Crystal; Space group; Method; Calculated smallest vertical gap minus band gap with the Lebeda–Aschebrock–Kümmel (LAK) functional [eV]
SrCaPb; Pnma; LAK; 0.02
monoclinic AgZnVO4; Pc; LAK; 0.04